(2×2)-O/Ru(0001) (0.25 ML, hcp hollow), surface Ru atom (bonded to 9 Ru, and to C of the adsorbate; 1.2 Å below the adsorbate-free surface's top heavy atom; one of 3 alike) beside reacted hexafluorobutadiene (split into F (on Ru) and C4F5 (on O and Ru)), adsorption density 0.99 nm⁻² | r2SCAN on r2SCAN+rVV10 geometries (remark: other products may be lower) | ground-state QTAIM charge of Ru 0.12 e | net Bader charge of the core-ionized ruthenium atom, core-hole charge included -0.21 e | initial-state ΔBE(Ru 3d5/2) range across like atoms (max − min) 0.06 eV